DFT results

With r²SCAN, we obtain for a defect pair of a hydrogen interstitial defect and a hydrogen interstitial defect in m-HfO$_{2}$ (total magnetization (μB): 1 for q = +1, 0 for q = 0, metastable minimum for q = +1) (remark: one charge is never the lowest (negative U)) a total mass-weighted distortion ΔQ (+1/0) of 4.08 amu^½ Å and a largest shift in atomic position between the relaxed +1 and 0 charge states of 0.78 Å.
With HSE, we obtain for chromium on the silicon site in α-quartz SiO$_{2}$ (total magnetization (μB): 3 for q = -1, 4 for q = -2, metastable minimum for q = -2) a total mass-weighted distortion ΔQ (-1/-2) of 3.30 amu^½ Å and a largest shift in atomic position between the relaxed -1 and -2 charge states of 0.35 Å.
With HISS, we obtain for interstitial O in beta-Si3N4 (P63/m) (net spin 1 μB at charge -1 and 0 μB at charge -2) (remark: one charge is never the lowest (negative U)) a total mass-weighted distortion ΔQ (-1/-2) of 6.70 amu^½ Å and a largest shift in atomic position between the relaxed -1 and -2 charge states of 0.85 Å.
Calculations on Ca on Si's site in 4H-SiC (P63mc) (on the quasi-cubic site of Si, net spin 1 μB at charge +1 and 2 μB at charge 0) with HSE (remark: the spin is unsure; may be a broken-symmetry spin state) yield a total mass-weighted distortion ΔQ (+1/0) of 1.07 amu^½ Å and a largest shift in atomic position between the relaxed +1 and 0 charge states of 0.12 Å.
Calculations on tungsten on the indium site in InGaZnO$_{4}$ (P2/m, #10) (cations ordered, In site, first shell of 6 O with mean distance 2.19 Å, m$_{tot}$ = 0 μB at q = +3 and 1 μB at q = +2) with r²SCAN yield a total mass-weighted distortion ΔQ (+3/+2) of 7.89 amu^½ Å and a largest shift in atomic position between the relaxed +3 and +2 charge states of 0.53 Å.
Calculations on an iridium interstitial defect in wurtzite GaN (spin-polarized, total moment 1 μB at charge state +2 and 0 μB at charge state +1) with DD-r2SCAN (remark: one charge is never the lowest (negative U)) yield a total mass-weighted distortion ΔQ (+2/+1) of 1.59 amu^½ Å and a largest shift in atomic position between the relaxed +2 and +1 charge states of 0.12 Å.
Calculations on an aluminum-vacancy complex in diamond cubic Si (Fd$\bar{3}$m, #227) (spin-polarized, total moment 1 μB at charge state 0 and 2 μB at charge state -1) with HSE (remark: the spin is unsure) yield a total mass-weighted distortion ΔQ (0/-1) of 2.14 amu^½ Å and a largest shift in atomic position between the relaxed 0 and -1 charge states of 0.28 Å.